Task: estimate the harmonic transition-state theory on r2SCAN+rVV10//rev-vdW-DF2 result for the reaction CH2* + O* → CH* + OH* on Ru(0001) (remark: the same calculation in rev-vdW-DF2 missed its lab check on barriers).
Answer: log₁₀(k_1/s⁻¹), forward step, per site with θ = 1 for each adsorbed reactant, T = 200 °C -0.8, log₁₀(k_1/s⁻¹), forward step, per site with θ = 1 for each adsorbed reactant, T = 300 °C 1.7, log₁₀(k_1/s⁻¹), forward step, per site with θ = 1 for each adsorbed reactant, T = 400 °C 3.5 and log10 of the reverse rate constant in s⁻¹ at 300 °C, per site at unit coverages 3.0

Task: estimate the harmonic transition-state theory on rev-vdW-DF2 result for the reaction of surface-bound H2O with one chlorine adatom that leaves HCl and OH adsorbed on the Mo/N-terminated (001) face of beta-phase Mo2N (remark: this method missed its lab check on barriers; a lower minimum lies just before the saddle).
Answer: log₁₀(k_1/s⁻¹), forward step, per site with θ = 1 for each adsorbed reactant, T = 200 °C -0.1, log₁₀(k_1/s⁻¹), forward step, per site with θ = 1 for each adsorbed reactant, T = 300 °C 2.2 and log₁₀(k_1/s⁻¹), forward step, per site with θ = 1 for each adsorbed reactant, T = 400 °C 3.8

Q: What does harmonic transition-state theory on optB88-vdW//rev-vdW-DF2 give for the reaction Co(acac)* → Co(CH3C(O)CHC(CH2)O)* + H* on Al/Co-terminated CoAl(110) (acac: acetylacetonate) (remark: the same calculation in rev-vdW-DF2 missed its lab check on barriers; the program warned about an electronic state)?
A: The log10(k_f/s⁻¹) at 200 °C is 5.8, the log10(k_f/s⁻¹) at 300 °C is 7.2, the log10(k_f/s⁻¹) at 400 °C is 8.2 and the log10 of the reverse rate constant in s⁻¹ at 300 °C, per site at unit coverages is 3.3.

Q: What does harmonic transition-state theory on r2SCAN+rVV10//rev-vdW-DF2 give for the reaction SiOCH(CH2N(CH3)2)(CH3)* → dmap* + Si* on Ni/Si-terminated NiSi(111) (dmap: 1-dimethylamino-2-propoxide) (remark: the same calculation in rev-vdW-DF2 missed its lab check on barriers; a lower path, on which other bonds change too, may exist; a much lower path may exist)?
A: The log10(k_f/s⁻¹) at 200 °C is -0.9, the log10(k_f/s⁻¹) at 300 °C is 1.5, the log10(k_f/s⁻¹) at 400 °C is 3.3 and the log10 of the reverse rate constant in s⁻¹ at 300 °C, per site at unit coverages is -0.2.

Q: What does harmonic transition-state theory on RPBE//rev-vdW-DF2 give for CH3NH2* → CH2NH2* + H* on the Si-terminated Mo3Si(110) surface?
A: The log10(k_f/s⁻¹) at 200 °C is -3.4, the log10(k_f/s⁻¹) at 300 °C is -0.6, the log10(k_f/s⁻¹) at 400 °C is 1.3, the log10 of the reverse rate constant in s⁻¹ at 300 °C, per site at unit coverages is 4.0 and the log10 of the fraction of gas-phase collisions with the surface that lead to reaction at 300 °C is -13.0.

Task: estimate the harmonic transition-state theory on r2SCAN+rVV10//rev-vdW-DF2 result for the reaction Al(N(CH3)2)2(iPr-amd)* → Al(N(CH3)2)(iPr-amd)* + N(CH3)2* on Al-terminated θ-CuAl2(001) (iPr-amd: N,N'-diisopropylacetamidinate) (remark: the same calculation in rev-vdW-DF2 missed its lab check on barriers).
Answer: log10(k_f/s⁻¹) at 200 °C 3.6, log10(k_f/s⁻¹) at 300 °C 5.3, log10(k_f/s⁻¹) at 400 °C 6.4, log10 of the reverse rate constant in s⁻¹ at 300 °C, per site at unit coverages 1.6 and log10 of the fraction of gas-phase collisions with the surface that lead to reaction at 300 °C 0.0

Task: estimate the harmonic transition-state theory on rev-vdW-DF2 result for the reaction CH2OH* → HCHO* + H* on Si-terminated C54-TiSi2(111) (remark: this method missed its lab check on barriers).
Answer: log10(k_f/s⁻¹) at 200 °C 6.6, log10(k_f/s⁻¹) at 300 °C 7.6, log10(k_f/s⁻¹) at 400 °C 8.3 and log10 of the reverse rate constant in s⁻¹ at 300 °C, per site at unit coverages 2.0

Task: estimate the harmonic transition-state theory on RPBE//rev-vdW-DF2 result for the surface reaction CH2(a) → CH(a) + H(a) on the N termination of ε-TaN(10-11).
Answer: log10(k_f/s⁻¹) at 200 °C 9.6, log10(k_f/s⁻¹) at 300 °C 10.1, log10(k_f/s⁻¹) at 400 °C 10.5 and log10 of the reverse rate constant in s⁻¹ at 300 °C, per site at unit coverages 3.7

Q: What does harmonic transition-state theory on rev-vdW-DF2 give for the dissociation of adsorbed CH3CH into adsorbed CH3C and H on Ir(111) (remark: this method missed its lab check on barriers; the saddle is mainly another motion than the bond's breaking)?
A: The log10(k_f/s⁻¹) at 200 °C is 12.3, the log10(k_f/s⁻¹) at 300 °C is 12.4, the log10(k_f/s⁻¹) at 400 °C is 12.4 and the log10 of the reverse rate constant in s⁻¹ at 300 °C, per site at unit coverages is 2.9.

Task: estimate the harmonic transition-state theory on rev-vdW-DF2 result for the reaction Ni(cyclo[C(CHCH3)CHCHCHCH])* → Ni* + cyclo[C(CHCH3)CHCHCHCH]* on Al/Ni-terminated NiAl(110) (remark: this method missed its lab check on barriers; DFT didn't follow the whole path).
Answer: log10(k_f/s⁻¹) at 200 °C -1.0, log10(k_f/s⁻¹) at 300 °C 1.4, log10(k_f/s⁻¹) at 400 °C 3.2 and log10 of the reverse rate constant in s⁻¹ at 300 °C, per site at unit coverages 10.1

Q: What does harmonic transition-state theory on optB88-vdW//rev-vdW-DF2 give for the reaction TiF* → Ti* + F* on N/Ti-terminated TiN(100) (remark: the same calculation in rev-vdW-DF2 missed its lab check on barriers)?
A: The log10(k_f/s⁻¹) at 200 °C is -1.0, the log10(k_f/s⁻¹) at 300 °C is 1.3, the log10(k_f/s⁻¹) at 400 °C is 3.0 and the log10 of the reverse rate constant in s⁻¹ at 300 °C, per site at unit coverages is 10.9.

Q: What does harmonic transition-state theory on rev-vdW-DF2 give for CH3NH2(ads) → CH3NH(ads) + H(ads) on Ni-terminated δ-Ni2Si(100) (axes b < a < c) (remark: this method missed its lab check on barriers)?
A: The log10(k_f/s⁻¹) at 200 °C is -0.7, the log10(k_f/s⁻¹) at 300 °C is 1.6, the log10(k_f/s⁻¹) at 400 °C is 3.2, the log10 of the reverse rate constant in s⁻¹ at 300 °C, per site at unit coverages is 2.6 and the log10 of the fraction of gas-phase collisions with the surface that lead to reaction at 300 °C is -3.0.

Q: What does harmonic transition-state theory on optB88-vdW//rev-vdW-DF2 give for the formation of CH4* and Al* from Al(CH3)* and H* on Mo(111) (remark: the same calculation in rev-vdW-DF2 missed its lab check on barriers)?
A: The log₁₀(k_1/s⁻¹), forward step, per site with θ = 1 for each adsorbed reactant, T = 200 °C is 4.4, the log₁₀(k_1/s⁻¹), forward step, per site with θ = 1 for each adsorbed reactant, T = 300 °C is 5.9, the log₁₀(k_1/s⁻¹), forward step, per site with θ = 1 for each adsorbed reactant, T = 400 °C is 7.0 and the log10 of the reverse rate constant in s⁻¹ at 300 °C, per site at unit coverages is 6.1.

Task: estimate the harmonic transition-state theory on rev-vdW-DF2 result for the reaction H2* → 2 H* on Al/Sc-terminated Al3Sc(111) precovered with 10.3 H per nm² (1.16 nm² cell) (remark: this method missed its lab check on clean surfaces' barriers).
Answer: log10(k_f/s⁻¹) at 200 °C 5.8, log10(k_f/s⁻¹) at 300 °C 6.9, log10(k_f/s⁻¹) at 400 °C 7.7, log10 of the reverse rate constant in s⁻¹ at 300 °C, per site at unit coverages 6.2 and log10(s_r) at 300 °C, with s_r the reactive sticking coefficient without blocking by the layer -6.9

Task: estimate the harmonic transition-state theory on r2SCAN+rVV10//rev-vdW-DF2 result for the surface step TiCl* + H* → Ti* + HCl* over Al-terminated Al3Ti(110) (remark: the same calculation in rev-vdW-DF2 missed its lab check on barriers; a lower minimum lies just before the saddle).
Answer: log₁₀(k_1/s⁻¹), forward step, per site with θ = 1 for each adsorbed reactant, T = 200 °C -12.7, log₁₀(k_1/s⁻¹), forward step, per site with θ = 1 for each adsorbed reactant, T = 300 °C -8.1 and log₁₀(k_1/s⁻¹), forward step, per site with θ = 1 for each adsorbed reactant, T = 400 °C -4.9

Q: What does harmonic transition-state theory on optB88-vdW//rev-vdW-DF2 give for dissociation of surface-bound cyclo[CH(SiCl2)CHCHCHCH] into cyclo[CH(SiCl)CHCHCHCH]* and Cl* on NbSi2(10-12) terminated by Si (remark: the same calculation in rev-vdW-DF2 missed its lab check on barriers)?
A: The log10(k_f/s⁻¹) at 200 °C is 11.5, the log10(k_f/s⁻¹) at 300 °C is 11.8, the log10(k_f/s⁻¹) at 400 °C is 11.9 and the log10 of the reverse rate constant in s⁻¹ at 300 °C, per site at unit coverages is 9.3.

Q: What does harmonic transition-state theory on RPBE//rev-vdW-DF2 give for the reaction Cu(Cp)* + O* → Cu* + cyclo[CH(O)CHCHCHCH]* on Cu(111) (remark: the saddle is only one stage's, and another may be higher; DFT didn't follow the whole path)?
A: The log₁₀(k_1/s⁻¹), forward step, per site with θ = 1 for each adsorbed reactant, T = 200 °C is -2.0, the log₁₀(k_1/s⁻¹), forward step, per site with θ = 1 for each adsorbed reactant, T = 300 °C is 0.6, the log₁₀(k_1/s⁻¹), forward step, per site with θ = 1 for each adsorbed reactant, T = 400 °C is 2.4 and the log10 of the reverse rate constant in s⁻¹ at 300 °C, per site at unit coverages is 13.1.

Q: What does harmonic transition-state theory on r2SCAN+rVV10//rev-vdW-DF2 give for the dissociation of adsorbed CHOH into adsorbed HCO and H on Rh(211) (remark: the same calculation in rev-vdW-DF2 missed its lab check on barriers; the slab's lower magnetic state isn't used)?
A: The log10(k_f/s⁻¹) at 200 °C is 8.8, the log10(k_f/s⁻¹) at 300 °C is 9.7, the log10(k_f/s⁻¹) at 400 °C is 10.3 and the log10 of the reverse rate constant in s⁻¹ at 300 °C, per site at unit coverages is 4.2.

Q: What does harmonic transition-state theory on RPBE//rev-vdW-DF2 give for the dissociation of adsorbed CH3NH2 into adsorbed CH3NH and H on Co(0001)?
A: The log10(k_f/s⁻¹) at 200 °C is 0.7, the log10(k_f/s⁻¹) at 300 °C is 2.9, the log10(k_f/s⁻¹) at 400 °C is 4.4, the log10 of the reverse rate constant in s⁻¹ at 300 °C, per site at unit coverages is 3.6 and the log10 of the fraction of gas-phase collisions with the surface that lead to reaction at 300 °C is -11.0.

Q: What does harmonic transition-state theory on optB88-vdW//rev-vdW-DF2 give for the reaction Rh(acac)* → Rh(CH3C(O)CC(CH3)O)* + H* on Al/Rh-terminated RhAl(110) (acac: acetylacetonate) (remark: the same calculation in rev-vdW-DF2 missed its lab check on barriers)?
A: The log10(k_f/s⁻¹) at 200 °C is 6.0, the log10(k_f/s⁻¹) at 300 °C is 7.2, the log10(k_f/s⁻¹) at 400 °C is 8.1 and the log10 of the reverse rate constant in s⁻¹ at 300 °C, per site at unit coverages is 7.2.

Q: What does harmonic transition-state theory on rev-vdW-DF2 give for the reaction SiN(CH3)2* + H* → HN(CH3)2* + Si* on Si-terminated tetragonal WSi2(112) (remark: this method missed its lab check on barriers; the saddle is only one stage's, and another may be higher; DFT didn't follow the whole path)?
A: The log₁₀(k_1/s⁻¹), forward step, per site with θ = 1 for each adsorbed reactant, T = 200 °C is 1.0, the log₁₀(k_1/s⁻¹), forward step, per site with θ = 1 for each adsorbed reactant, T = 300 °C is 3.2, the log₁₀(k_1/s⁻¹), forward step, per site with θ = 1 for each adsorbed reactant, T = 400 °C is 4.7 and the log10 of the reverse rate constant in s⁻¹ at 300 °C, per site at unit coverages is 3.9.

Q: What does harmonic transition-state theory on r2SCAN+rVV10//rev-vdW-DF2 give for CH3CH(CH3)NCCH2* → CH3C(CH3)NCCH2* + H* on the Si-terminated NiSi2(111) surface (remark: the same calculation in rev-vdW-DF2 missed its lab check on barriers)?
A: The log10(k_f/s⁻¹) at 200 °C is 4.6, the log10(k_f/s⁻¹) at 300 °C is 6.0, the log10(k_f/s⁻¹) at 400 °C is 7.0, the log10 of the reverse rate constant in s⁻¹ at 300 °C, per site at unit coverages is 7.8 and the log10 of the fraction of gas-phase collisions with the surface that lead to reaction at 300 °C is 0.0.

Q: What does harmonic transition-state theory on RPBE//rev-vdW-DF2 give for the reaction CO* → C* + O* on Al-terminated γ-TiAl(110)?
A: The log10(k_f/s⁻¹) at 200 °C is 7.6, the log10(k_f/s⁻¹) at 300 °C is 8.5, the log10(k_f/s⁻¹) at 400 °C is 9.1, the log10 of the reverse rate constant in s⁻¹ at 300 °C, per site at unit coverages is -5.9 and the log10 of the fraction of gas-phase collisions with the surface that lead to reaction at 300 °C is -0.6.

Task: estimate the harmonic transition-state theory on rev-vdW-DF2 result for the loss of SiH2 from adsorbed cyclo[C(CH2CH3)(SiH2)CHCHCHCH] to give EtCp(ads) and SiH2(ads) on CsCl-type RuSi(110) with a terminating layer of Ru and Si (remark: this method missed its lab check on barriers).
Answer: log10(k_f/s⁻¹) at 200 °C 4.1, log10(k_f/s⁻¹) at 300 °C 6.0, log10(k_f/s⁻¹) at 400 °C 7.3 and log10 of the reverse rate constant in s⁻¹ at 300 °C, per site at unit coverages 7.7